[optB88-vdW//rev-vdW-DF2] Mo(CH₂CHCH₂)₃(CH₂CHCH)* dissociation into Mo(CH₂CHCH₂)₃* and CH₂CHCH* on O-precovered Mo(110) (9.1 O/nm²), 1.75 nm² cell (remark: the same calculation in rev-vdW-DF2 missed its lab check on clean surfaces' barriers; the clean surface was searched harder than the layer; the clean surface's cell may differ in width; the clean surface's value is doubtful): energy of the transition state less that on the clean surface, both relative to the gas = 2.14 eV
[RPBE//rev-vdW-DF2] the reaction Ru(cymene)(chd)* → Ru(chd)* + cymene* on Ru(0001) precovered with 5.0 O per nm², 1.59 nm² cell, chd: 1,3-cyclohexadiene, cymene: p-cymene (remark: the clean surface's value is doubtful; DFT didn't follow the whole path): energy of the transition state less that on the clean surface, both relative to the gas = 0.41 eV